DFT results

Crystal, Symmetry, Method, ⟨ε_∞⟩, Long-wavelength index of refraction (isotropic average), expt.
NaOH, P21/m, DFT (LDA), 2.501, 1.581, "NaOH (orthorhombic, Cmcm): refractive index 1.47 (at 589 nm, middle principal value)"